Computed values

compound	space group	method	average DOS within approximately ±0.2 eV of the Fermi level [states/eV per atom]
orthorhombic Re₃B	Cmcm, no. 63	GGA-PBE	0.556
trigonal RuNi₂Si₆	P3̄m1, no. 164	GGA-PBE	0.263